AgRhMg<sub>2</sub>Sb<sub>2</sub>(0 0 1) slab in P-42m, #111 by DFT (r2SCAN) => adsorption energy of whole H2 in r2SCAN -0.12 eV
cubic BaZrO3 in Pm-3m, (100) surface by DFT (r2SCAN) => adsorption energy of whole H2 in r2SCAN -0.11 eV